Calculated properties

Formula & Functional & Remark & Formation enthalpy [eV/atom] & expt. \\
\hline
2H-WTe$_{2}$ & r2SCAN & doubtful: it includes the strain energy of another functional's geometry & -0.08 & WTe2 (Pmn21): formation enthalpy -38 kJ/mol (single crystal, 298.15 K, fluorine combustion calorimetry) \\